First-principles data

KSb(PO4)2 [R-3, #148] was studied in DFT (r2SCAN), where its mass per unit volume equals 3.47 g/cm^3, its formation energy with respect to competing phases equals -22 meV per atom and its atomization energy per atom equals 4.92 eV per atom.
Within DFT (r2SCAN), Ni3SnSb (nickel tin antimonide) [P-6m2, #187] is found to have a mass per unit volume of 9.05 g/cm^3, a formation energy with respect to competing phases of 60 meV per atom, an atomization energy per atom of 4.10 eV per atom and a DOS(EF) of 0.48 per eV per atom.
Sc3Zr6Al2Ge6Te [Pmmn, #59] was studied in r²SCAN+rVV10, where its E_form equals -0.9 eV per atom.
As measured, In2Se3 (phase not stated) has a formation enthalpy of -82.2 kcal/mol (298 K, combustion calorimetry). γ-In2Se3 was studied in r²SCAN+rVV10, where its E_form equals -0.7 eV per atom.
Within r²SCAN+rVV10, SF6 [P-3m1, #164] is found to have a shear modulus of elasticity of 6 GPa and a Young modulus of 15 GPa.
HfZr2TiSi6Se2 [P4mm, #99] was studied in DFT (r2SCAN), where its net spin moment equals 0.0 μB per atom.
intermetallic MgV3Ru4 [Im-3m, #229] was studied in DFT (r2SCAN), where its shear modulus of elasticity equals 119 GPa and its Young modulus equals 306 GPa.
PtTe3 [P-3m1] was studied in r²SCAN+rVV10, where its E_exfol equals 24.1 meV/Å^2 and its exfoliation energy E_exf (dispersion term omitted) equals 5.5 meV/Å^2.
Within r²SCAN+U, BaMoO4 (barium molybdenum oxide) [Pnma, #62] is found to have a net spin moment of 0.0 μB per atom.
Within r²SCAN+rVV10, the (010) Ge4TeSe3 surface [Pmn21, #31] is found to have a surface energy per unit area of 0.3 J m⁻².
Cu3Au4Al7O14 [R-3m] was studied in DFT (r2SCAN), where its shear modulus of elasticity equals 81 GPa and its Young modulus equals 214 GPa.
Within r²SCAN+rVV10, Ag2TeCl6 [R-3, #148] is found to have a bulk elastic modulus of 19 GPa.